DFT results

PBEsol ΔSCF on r²SCAN+rVV10 geometries run on (10-10) surface of AlN with one NH2 group bound to each outermost aluminum atom and one hydrogen atom to each outermost nitrogen atom, Zr atom (bonded to 4 Cl, and to 2 N of the surface) of intact adsorbed ZrCl4, coverage 1.08 per nm² (remark: its lab check passed, but had no case like this; its calibration, in a metal, may not carry over; less sure for a transition metal in a compound) finished: Zr 3d5/2 BE (vs. E_vac of the adsorbate-free surface, one-point calibration to experiment) = 185.73 eV
HSE06 ΔSCF run on amorphous Al2O3/amorphous SiO2 heterostructure, Si atom (bonded to 4 O at 1.59 to 1.67 Å; 4.8 Å from the defect's centre; 1.3 Å into the amorphous SiO2 from the interface) at interstitial H (charge +1; 2.3 Å into the amorphous SiO2 from the interface) in a stack (remark: atoms' shifts narrowly missed their lab check; one small model of the interface; includes a wider rearrangement of the stack; the frozen core made Si's shifts 12% too large in test molecules) finished: Si 2p chemical shift relative to the same atom in the absence of the defect = 0.34 eV